According to rev-vdW-DF2, Sn(NMe2)4 adsorbed on bare Pd(111) (coverage 0.95 per nm², intact) (remark: partly dissociated, with a bond stretched by over 18%) has a shortest Sn_ads–Pd_surf bond distance of 2.70 Å.